Simulation summary

| Crystal | Symmetry | Case | Functional | Maximum distance from C to its first-shell neighbors [Å] | avg. transverse strain εT [%] |
|---|---|---|---|---|---|
| C₂Si₃ | Cm | uniaxially strained by -3.6% along [100] | PBEsol | 1.934 | 0.968 |